{"formula": "reaction iPr-dad* → CH3CH(CH3)NCHCHNC(CH3)CH3* + H* on Ni/Si-terminated NiSi(010) (axes b < a < c)", "case": "iPr-dad: 1,4-diisopropyl-1,4-diazabutadiene", "xc": "r2SCAN+rVV10//rev-vdW-DF2", "remark": "the same calculation in rev-vdW-DF2 missed its lab check", "ETS − EIS, with the adsorbed reactant as initial state [eV]": 0.82, "TS energy vs. gas-phase reactant [eV]": -2.92}
{"formula": "HCOOH* dissociation into HCO* and OH* on Ru(10-15) with 5.9 preadsorbed C2H5 per nm²", "case": "slab cell with a surface area of 1.35 nm²", "xc": "optB88-vdW//rev-vdW-DF2", "remark": "not checked against measurements; the layer rearranges into a higher form than its reference, and a lower one may exist; the layer rearranges into a lower form than its reference; the layer has a lower arrangement that the search missed; the search may have missed a lower arrangement of the layer", "reaction energy with each species adsorbed separately [eV]": -0.77}
{"formula": "(01-12) surface of InF3", "case": "top In atom (originally bonded to 6 F) carrying 2 acnac (the surface has 2 F fewer; acnac = 4-iminopent-2-en-2-olate), 1.17 nm² slab cell", "xc": "r2SCAN+rVV10", "remark": "a state may be metastable; crowded by its periodic images", "Bader atomic charge of In [e]": 2.18, "combined Bader charge of the ligands [e]": -1.05, "outward shift of the In atom [Å]": 0.13, "shortest indium–surface bond length [Å]": 2.07, "CN of In to the surface (remaining bonds, excluding ligands)": 4}
{"formula": "4H-SiC", "sg": "P63mc", "case": "Zn on Si's site, on the hexagonal site of Si, net spin 1 μB at charge -1 and 0 μB at charge -2", "xc": "r2SCAN", "remark": "such energies were too low in their lab check", "vertical photoluminescence energy for electron capture at charge -1 [eV]": 1.31, "Franck-Condon photoionization energy for electron release from charge -2 [eV]": 1.85, "vertical emission energy for radiative hole capture at charge state -2 [eV]": 0.76, "E_opt (vertical), hole photoionization to the valence band from charge -1 [eV]": 1.30}